Simulation summary

When a C atom (in C4H10AlO; bonded to 3 H and C; one of 2 alike) of the adsorbed product of the step O-H* + AlMe2(OiPr) → O-AlMe(OiPr)* + CH4 on hydroxyl-covered wurtzite-type ZnO(0001) bearing 5.6 bridge-bonded OH groups per square nanometer (coverage 0.92 per nm²) is calculated with r2SCAN+rVV10 (remark: the slab has an unscreened polarization field; the product may have lower forms), the C-H bond length (min) is 1.09 Å, the largest bonded C–H distance is 1.10 Å, the bonded C–C distance is 1.52 Å and the z coordinate relative to the highest non-hydrogen atom of the slab without adsorbate is 1.8 Å.
We ran r2SCAN ΔSCF on r2SCAN+rVV10 geometries on a W atom (in F4W; bonded to 4 F, and to 2 O of the surface) of the adsorbed product of the step WF5* → WF4* + F* (earlier: WF6 dissociates at its bond to F) on clean (-111)-oriented monoclinic ZrO2 surface (coverage 0.75 per nm²) (remark: not checked against measurements; the product may have lower forms; less sure for a transition metal in a compound) and found that its initial-state W 4f7/2 chemical shift referenced to W bonded to 6 F atoms in the free WF6 molecule is -2.58 eV.
When an O atom (bonded to 1 In, 1 Ga and 1 Zn at 1.84 to 2.03 Å) in amorphous indium gallium zinc oxide with an atomic ratio of In:Ga:Zn = 4:1:1 (defect-free, quenched sample 6) is calculated with LAK on r2SCAN geometries (remark: such values missed their lab check; a learned potential made the glass), the C_Q (e²qQ/h) of ¹⁷O is 3.99 MHz.
We ran r2SCAN on r2SCAN+rVV10 geometries on a surface Al atom (bonded to 3 N, and to F of the adsorbate; 0.1 Å below the adsorbate-free surface's top heavy atom) beside reacted hexafluoroacetylacetone (enol) (split into C5H2F5O2 (on Al and N) and F (on Al)) on pristine AlN (10-10) facet (coverage 1.08 per nm²) (remark: other products may be lower) and found that its atoms-in-molecules (AIM) charge on Al in the ground state is 2.40 e and its Bader charge on Al in the core-hole state, including the charge of the hole is 2.66 e.
We ran r²SCAN on FeAl (Pm-3m) (in tension along [100], other stresses relaxed) (remark: a lower, probably false magnetic state was set aside; run without spin, though a magnetic state lies lower at the highest stress) and found that its strain perpendicular to both the pulling direction and [010] at 1% axial extension is -0.3 %, its strain perpendicular to both the pulling direction and [010] at 2.5% axial extension is -0.8 % and its strain perpendicular to both the pulling direction and [010] at 5% axial extension is -1.6 %.
When vacancy-assisted Sb migration in Ti3SiC2 (P63/mmc) (on Si's site, paired with a vacancy of Si) is calculated with optB86b-vdW on r2SCAN geometries (remark: the same calculation in r2SCAN missed its lab check; diffusion in real samples may be far faster), the Q with thermal equilibrium vacancies (relative to bulk Si) is 2.97 eV.
We ran r2SCAN+rVV10 on the etch step (*O)SiF3 + H2O(g) → *OH + SiF3(OH)(g) (H2O breaking the last Si-O back bond; once the site has reacted with 2 HF) on α-quartz SiO2 (10-10) slab, vicinal silanol coverage 7.6 nm⁻² (1.31 nm² cell) (remark: not checked against measurements) and found that its E_ads = E(surface + reactant) − E(surface) − E(reactant) is -0.76 eV, its ΔE (separated reactants → separated products) is 0.16 eV, its ΔEr for the most favorable site identified (isolated reactants → isolated products) is 0.10 eV, its reaction energy ΔEr (free reactants to adsorbed products, desorption excluded) is -0.64 eV and its E_des of the gaseous product is 0.80 eV.
When a Zn atom (bonded to 4 O; 3.28 Å from the defect) at an O vacancy holding two H (charge +2; as one H on metal and a hydroxyl; the missing O was bonded to 2 Ga and 2 Zn; nearest metals Ga at 1.9 Å, Zn at 1.9 Å, Ga at 2.4 Å, Zn at 2.5 Å and Zn at 3.3 Å) in a-GaZnO (Ga:Zn = 2:1) is calculated with LAK on r2SCAN geometries (remark: such values missed their lab check; a learned potential made the glass; the sign means little, as η is near 1), the ⁶⁷Zn quadrupolar coupling constant C_Q is 16.9 MHz.